Computed values

Cs2Cd2F7 (C2/m) by DFT-r2SCAN → volume 19.9 A^3/atom
F4K2ORu (Pbam, orthorhombic) by DFT-r2SCAN → volume 15.2 A^3/atom
CsCm2Br6 (P-31m) by r²SCAN+rVV10 → volume 41.1 A^3/atom
Ge3La2Rh4Sb (P-4m2, tetragonal) by DFT-r2SCAN → volume 19.4 A^3/atom